r2SCAN+rVV10 predicts that the band of the O-H stretch of hydrogen-bonded OH bonded to Si (one mode per cell) at the reacting site after the step O-HfCl3* + H2O2 → O-HfCl2(OOH)* + HCl (earlier: HfCl4 binds at O-H and loses Cl as HCl) on low-cristobalite SiO2(101) (single-silanol coverage: 4.9 nm⁻²) (lateral cell size 1.6 nm²) (remark: not checked against measurements; the product may have lower forms) has an infrared intensity (per cell, field normal to the surface) of 210 km/mol.